rMGGAC gives monoclinic N2Te3O2 (C2/c, No. 15) (remark: doubtful) an electronic density of states near the Fermi level (within about 0.4 eV) of 0.188 states/eV per atom.